First-principles data

Task: estimate the HSE06 hybrid DFT result for near-interfacial V_O defect with one H atom added, a-HfO2 on a-InGaZn4O7 (1.8 Å from interface 1 on the amorphous InGaZn4O7 side) (remark: one site in one model; one charge is only metastable; the glass itself may hold the carrier; the passivant doesn't stay bonded at the defect; includes a wider rearrangement of the stack; this method missed its lab check).
Answer: thermodynamic charge-state transition energy (+3/+2) measured from the valence band top of amorphous InGaZn4O7 2.86 eV, thermodynamic charge-state transition energy (+3/+1) measured from the valence band top of amorphous InGaZn4O7 2.69 eV and thermodynamic charge-state transition energy (+2/+1) measured from the valence band top of amorphous InGaZn4O7 2.52 eV